| crystal | space group | method | result |
|---|---|---|---|
| Sc2Ni2Al | C2/c | r2SCAN | resistivity times mean free path along worst axis 24.7 ×10⁻¹⁶ Ω m² |
| AgSbF$_{6}$ | R-3 | HSE06 | theoretical band gap 3.8 eV |